Computed values

Calculations on Co2FeMnNi4 [#25] (-4.5% biaxial strain in the (001) plane, other dimensions held) with DFT-r2SCAN yield a calculated band gap of 0.00 eV.

With DFT-HSE06, we obtain for BaVMnP2 [I-4m2] (-0.75% biaxial strain in the (001) plane) (remark: doubtful) a calculated band gap of 0.00 eV.

Calculations on Ir3Si2Y [#191] with DFT-HSE06 yield a calculated band gap of 0.00 eV.

Calculations on Re3Se2Te4 [#187] with vdW-DF2 yield a calculated band gap of 0.00 eV.

With DFT-HSE06, we obtain for BaBiLi [#194] a calculated band gap of 0.98 eV.

With DFT-r2SCAN, we obtain for Zr2TiCN2 [P3m1] (+3.6% shear strain between [0001] and [1-100]) a calculated band gap of 0.00 eV.

Calculations on NbRb3Se3Te [#8] (Cm order with 53% unlike pairs) with DD-RSH-CAM yield a calculated band gap of 3.36 eV.

With DFT-PBEsol, we obtain for GeIn2La6Sn [#22] a calculated band gap of 0.00 eV.

Calculations on O4ScY [#8] with DD-r2SCANH yield a calculated band gap of 6.21 eV.

Calculations on MgAg2SnTe3Se [Cm] with DFT-HSE06 yield a calculated band gap of 0.79 eV.

Calculations on AgAuNiSn [#156] (at 2.5 GPa) with AM05 yield a calculated band gap of 0.00 eV.

Calculations on 21H-CSi [#156] (+1% biaxial strain in the (0001) plane) with DFT-HSE06 yield a calculated band gap of 2.46 eV. Measurements on unstrained CSi (4H, P63mc) find a band gap of 3.23 eV (approximate).

Calculations on Ga3Ta5 [#140] with DFT-PBEsol yield a calculated band gap of 0.00 eV.

Calculations on Hf2MoO10W [#6] with DFT-PBEsol yield a calculated band gap of 0.96 eV.

With SOGGA11, we obtain for C12H8AgN5O3 [#5] (at 3 GPa) a calculated band gap of 1.29 eV.

Calculations on ordered Ge0.875Si0.125 [#115] with B3LYP (remark: doubtful: the k-mesh, or the interpolation on it, may be too coarse) yield a calculated band gap of 1.30 eV.

Calculations on C6H6In2F2O4 [#2] (at 2 GPa) with DD-RSH-CAM yield a calculated band gap of 5.59 eV.

Calculations on ordered Mg0.5Cd0.5S [#156] with DD-r2SCANH yield a calculated band gap of 3.83 eV.

With vdW-DF, we obtain for Li5NaS6 [#155] a calculated band gap of 0.38 eV.

With DFT-HSE06, we obtain for Pt4GeTe5 [R-3m] (-1.2% biaxial strain in the (11-20) plane) a calculated band gap of 0.00 eV.

With DFT-HSE06, we obtain for AgO8S2Y [#12] (on the lattice of AgInS2O8) a calculated band gap of 5.56 eV.

With DFT-HSE06, we obtain for AgCuAuSn [Pmmm] a calculated band gap of 0.00 eV.

Calculations on Mo3S2Se6Ti [#156] with GFN1-xTB (tight binding) (remark: doubtful: it relaxed to a cell whose proportions differ from the given one's by over 8%) yield a calculated band gap of 0.18 eV.

Calculations on Li2YSbS4 [I-4m2] with DFT-r2SCAN (remark: doubtful: the gap is so narrow that the bands may be crossed or inverted) yield a calculated band gap of 0.06 eV.